DFT results

When an isolated pair of neutral Mg and Co atoms (lowest electronic state found, relative to the separate atoms) is calculated with scalar-relativistic MP2 (remark: not checked against measurements; less sure, as one determinant describes the pair poorly; far from CCSD(T), as second order isn't enough), the two-body interaction energy at 1.5 Å separation is 4.793 eV.
We ran rev-vdW-DF2 on the surface reaction AlBr2I* → AlBr2* + I* on the Al-terminated γ-TiAl(110) surface (remark: the saddle is mainly another motion than the bond's breaking) and found that its Al-I bond length in the transition state (breaking bond) is 2.82 angstrom, its magnitude of the imaginary frequency at the transition state in the rigid-slab approximation is 17 cm-1, its net atomic Bader charges summed over the adsorbate in the transition state is -1.22 e and its E_ZPE(TS) − E_ZPE(IS) is 0.00 eV.
When the polar Pca2₁ phase of ZrO2 with 3.12 cat.% Gd and 3.12 cat.% Ta (no applied stress, one quasirandom Zr30GdTaO64 supercell, lowest-energy route found for polarity inversion of 32 f.u., path unconstrained) is calculated with r²SCAN+rVV10 (remark: not checked against measurements), the transition-state energy for polarization switching, relative to the initial polar state is 33.1 meV per formula unit.
When an O atom (bonded to 1 In and 2 Zn; 3.45 Å from the defect) at an O vacancy holding one H (charge +1; as H on metal; the missing O was bonded to 1 Ga and 2 Zn; nearest metals Ga at 1.8 Å, Zn at 2.0 Å, Zn at 2.3 Å, Zn at 2.9 Å and Zn at 3.2 Å) in amorphous phase of In-Ga-Zn-O with 5:1:3 cation stoichiometry is calculated with DFT (r2SCAN) (remark: such values missed their lab check; a learned potential made the glass), the ¹⁷O QCC (C_Q) is -1.97 MHz and the quadrupolar asymmetry parameter ηQ is 0.50.
We ran ωB97M-V/C-PCM//B3LYP-D4 with no outer waters on [Sn(OH)4(H2O)2](aq) + C3H4O4 ⇌ [Sn(C3H2O4)(OH)2(H2O)2](aq) + 2 H2O (ligand, in any protonation state: malonate) (remark: not checked against measurements, and ωB97M-V/SMD's mean absolute error on binding constants is 8.1 log units) and found that its decimal logarithm of the equilibrium constant K at 25 °C is 4.8.
We ran HSE06 (partly with r²SCAN force constants) + T-matrix and Boltzmann transport on a substitutional nickel impurity at the carbon site in 3C-SiC in F-43m, No. 216 (neutral charge state, defect density 1×10²⁰ cm⁻³) (remark: the same calculation in r2SCAN missed its lab check; from a small supercell, whose images affect the defect strongly) and found that its average inverse relaxation time for phonon-defect scattering at 2 THz (mass term only) is 0.20 ns⁻¹, its average inverse relaxation time for phonon-defect scattering at 3 THz (mass term only) is 1.3 ns⁻¹, its average inverse relaxation time for phonon-defect scattering at 4 THz (mass term only) is 5.4 ns⁻¹, its average inverse relaxation time for phonon-defect scattering at 6 THz (mass term only) is 75 ns⁻¹, its average inverse relaxation time for phonon-defect scattering at 8 THz (mass term only) is 120 ns⁻¹ and its average inverse relaxation time for phonon-defect scattering at 12 THz (mass term only) is 47 ns⁻¹.
We ran DFT (PBEsol) on TaN in P-6m2, No. 187 (WC-type phase, hydrostatic, P = 8 GPa) and found that its length of lattice vector a is 2.903 angstrom and its c is 2.855 angstrom.
We ran DFT (PBEsol) on a cluster of 6 Ni atoms on the clean Ti termination of TiN(111) (energetically preferred flat adsorption geometry) (remark: the slab's magnetism may be an artefact) and found that its shortest Ni-Ni bond length in the cluster is 2.49 angstrom, its nearest-neighbor distance to a surface Ti atom is 2.33 angstrom, its total Bader charge of the cluster is -3.72 e, its net Hirshfeld spin moment of the cluster is 0.0 μ_B and its energy to detach the cluster from the support with its shape held frozen (positive if bound) is 18.63 eV.
When the two-terminal structure with fcc Cu(111) leads joined by a bcc W(110) film of 2 atomic layers (bottom-up layer order, 9:7:9 surface meshes in the common cell, largest strain 1.7%, in-plane misorientation of close-packed rows 7° between layers 1 and 2 and 7° between layers 2 and 3, crystal axes of the two leads aligned) is calculated with DFT (r2SCAN) (remark: an idealized interface), the interlayer spacing at the bottom Cu/W interface is 2.25 angstrom and the shortest Cu-W nearest-neighbor distance between the lower Cu slab and the W is 2.62 angstrom.
We ran transition-state theory on r²SCAN+rVV10 on the reaction MoCl5 → MoCl4* + Cl* at a full inhibitor layer of 1,2,4-triazole (bound by triazole → C2H3N3*; 2.7 per nm²) on bare W(110) (1.48 nm² cell, gas at 10 Pa) (remark: not checked against measurements; an unconfirmed saddle; the inhibitors move aside, over an unknown barrier; with estimated vibrations) and found that its lg(k_rev/s⁻¹), T = 400 °C is 10.5 and its log10 of the reaction probability per impingement at T = 400 °C is 0.0.
When the gas-phase dissociative electron attachment e⁻ + P(OEt) → P + OEt⁻ is calculated with CCSD(T)//ωB97X-D3(BJ) (remark: not checked against measurements), the Eth (thermochemical, 0 K) is 1.55 eV.
We ran DFT (PBEsol) on N on O's site next to a vacancy of O in α-quartz SiO2 in P3221 (in the lowest form on its migration path) (remark: a rival form or path lies close; not checked against measurements) and found that its lowest principal value of the elastic dipole tensor for q = -1, EF = E_VBM (positive = expansive) is -5.2 eV, its intermediate principal double-force moment of the defect (elastic dipole, positive = expansive), charge -1, Fermi level at the top of the valence band is 0.2 eV and its most positive principal value of the elastic dipole tensor for charge state -1, Fermi level pinned at the VBM (positive for an expansive defect) is 3.2 eV.
When the initial uptake of methoxo(methyl)bis(methylcyclopentadienyl)hafnium after the inhibitor trimethoxy(propyl)silane (100 Pa; a layer with a one-molecule gap in each cell wherever it stays) on clean tungsten (110) versus OH-terminated amorphous SiO2 (4.1 OH/nm²) (p_precursor = 10 Pa) is calculated with transition-state theory on optB88-vdW//r²SCAN+rVV10 (no better than guessing on published processes) (remark: r2SCAN+rVV10 missed its lab check on sticking probabilities; first steps on ideal surfaces, not a film's selectivity; one patch of a glass that a learned potential made; the limits are for a further step that takes 1 s or no time; the reference surface relaxed to a lower form; the slab has a lower form; this approach missed its lab check on selectivity), the lower bound on log10(r_uptake on W(110) / r_uptake on SiO2) at 150 °C is -4.6 and the upper limit of log10 of the uptake rate on W(110) over that on SiO2 at 150 °C is 0.0.
We ran B2GP-PLYP-D3(BJ)//ωB97X-D3(BJ) on the gas-phase dissociative electron attachment e⁻ + In(C5Me5)Me → In(C5Me5)⁻ + CH3 (remark: not checked against measurements) and found that its Eth (thermochemical, 0 K) is 0.44 eV.
We ran DFT (r2SCAN) on an O atom (bonded to 3 In and 1 Zn; 3.08 Å from the defect) at an O vacancy (charge 0; the missing O was bonded to 2 In and 2 Zn; nearest metals In at 1.4 Å, Zn at 1.8 Å, In at 2.4 Å, Zn at 2.8 Å and In at 3.8 Å) in amorphous form of InGaZnO4 (remark: not checked against measurements; a learned potential made the glass; with the core hole its sign may differ) and found that its initial-state ΔBE(O 1s) vs. the O mean in the defect-free film is -0.12 eV and its O 1s binding energy shift without final-state effects, relative to the same atom in the absence of the defect is 0.36 eV.
We ran hybrid DFT (HSE06) on interstitial boron in c-Si (total magnetic moment 1 μB for q = 0 and 0 μB for q = -1) (remark: one charge is never the lowest (negative U); such energies were too low in their lab check) and found that its vertical emission energy for radiative capture of an electron by the defect in charge state 0 is 0.11 eV, its Franck-Condon photoionization energy for electron release from charge -1 is 0.60 eV, its photon energy of vertical emission on hole capture at charge -1, if radiative is 0.54 eV and its E_opt (vertical), hole photoionization to the valence band from charge 0 is 1.03 eV.
When a 3-atom Fe cluster on graphene (lowest form found, unreacted with the surface) is calculated with DFT (PBEsol) (remark: the same calculation in r2SCAN+rVV10 missed its lab check), the binding energy per atom relative to isolated adatoms (positive = bound) is 1.25 eV, the detachment energy of one atom to an isolated adatom is 2.53 eV, the E/atom above the bulk metal is 2.96 eV and the Eb = (E_slab + n E_atom − E_cluster/slab)/n is 2.69 eV.
We ran PBE0-D3(BJ)//ωB97X-D3(BJ) on the gas-phase reaction RuO4 + Si(NH2)4 → RuO3(NHSi(NH2)3)(OH) (second reactant: a molecular model of an amino group; surface modeled: silicon nitride) (remark: not checked against measurements; spin-contaminated; part of the path wasn't followed, so the barrier may be higher) and found that its enthalpy of activation at 298 K (singlet pathway, from separated reactants) is 116.1 kJ/mol.
When the gas-phase ion-pair formation e⁻ + CoCp2 → CoCp⁺ + Cp⁻ + e⁻ is calculated with r²SCAN-D4//ωB97X-D3(BJ) (remark: not checked against measurements; a ground state's spin is unsure), the Eth (thermochemical, 0 K) is 9.02 eV.
We ran LAK + defect scattering theory on a substitutional silver impurity at the ruthenium site in RuAl in Pm-3m, No. 221 (remark: not checked against measurements) and found that its residual resistivity per atomic percent in the dilute limit is 3.85 μΩ cm per at.%.
We ran r²SCAN ΔSCF on r²SCAN+rVV10 geometries on a surface Zr atom (bonded to 6 O, and to N of the adsorbate; 1.2 Å below the adsorbate-free surface's top heavy atom) beside reacted trisilylamine (split into SiH3 (on O) and H6NSi2 (on Zr)) on bare monoclinic ZrO2(-111) (coverage 0.75 per nm²) (remark: its lab check passed, but had no case like this; other products may be lower; less sure for a transition metal in a compound) and found that its Zr 3d5/2 CLS relative to the substrate component is -0.27 eV, its initial-state component of the Zr 3d5/2 binding energy shift with respect to the substrate line is -0.28 eV and its relaxation contribution to the Zr 3d5/2 chemical shift with respect to the substrate peak is 0.01 eV.
We ran rev-vdW-DF2//r²SCAN+rVV10 on an initially bare Y2O3(111) slab in the bixbyite structure with 6.2 O/nm² removed and 2 Cl added in place of each (surface unit cell of 1.94 nm²) (remark: a rebuilt layer, which a real surface needn't reach) and found that its change in vacuum level on surface modification, aligned to the potential in the slab interior is 2.23 eV.
When the hop of a host Al atom into an adjacent Al vacancy in Os2Al3 in I4/mmm, No. 139 (Al(4e) → equivalent Al(4e), d = 2.68 Å, jump vector (-0.5, -0.5, 0.11) in units of a, b, c) is calculated with RPBE + a wind-force scattering model (remark: the same calculation in r2SCAN missed its lab check; its sign is often wrong in transition metals), the electron-wind coefficient K = Z*_wind ρ for current along the jump (negative for a push along the electron flow) is -126 uOhm cm.
When a Se vacancy with added H near the interface of amorphous HfO2 on monolayer WSe2 (1.6 Å from interface 1 in monolayer WSe2) is calculated with r²SCAN+rVV10 (remark: one site in one model; the passivant doesn't stay bonded at the defect; its depth differs with its charge; not checked against measurements), the binding energy (positive if bound) relative to interstitial H 0.3 Å into the monolayer WSe2 (Fermi level at the VBM of monolayer WSe2) is -0.43 eV.